Calculated properties

[r²SCAN on HSE06 geometries] monoclinic ZrO2 (space group P21/c), Ni on Zr's site, charge -2, spin 1, about C1 symmetry, nucleus: Zr with 7 O at 1.97 to 2.33 Å, 3.8 Å from the atom with the most spin (remark: hardly checked against measurements for such a metal; the isotropic part lacks core polarization; in a test radical the isotropic part was over 25% off the all-electron value): anisotropic component (A∥ − A_iso)/2 of the ⁹¹Zr hyperfine tensor = -0.49 MHz
[HSE06] ordered Hf0.5Zr0.5O2 (space group Pc, monoclinic), Rh substitutional on Hf (Rh(Hf)), polar orthorhombic phase, Hf and Zr in alternate (001) planes, charge +1, spin 1, about C1 symmetry, nucleus: Zr with 7 O at 2.06 to 2.28 Å, 3.64 Å from the atom with the most spin (remark: hardly checked against measurements for such a metal; the isotropic part lacks core polarization): anisotropic component (A∥ − A_iso)/2 of the ⁹¹Zr hyperfine tensor = -1.00 MHz